a free-standing (100) film of 6 cation layers cut from polar orthorhombic (Pca21) Hf0.5Zr0.5O2, polar axis c, Hf and Zr in alternate planes, with 4 H2O taken up on each face per 26 Å² cell
functional: r2SCAN+rVV10
remark: not checked against measurements
mean Bader charge of H2O bound to no cations (at the polarization's positive face): 0.00 e

a free-standing (001) film of 6 cation layers cut from monoclinic (P21/c) HfO2, with 4 H2O taken up on each face per 26 Å² cell
functional: r2SCAN+rVV10
remark: not checked against measurements
average charge from Bader analysis for surface H2O not attached to any cation: 0.00 e
average bond length of surface H2O bonded to 1 metal atom: 2.28 Å
average Bader charge of surface H2O bonded to 1 cation: 0.01 e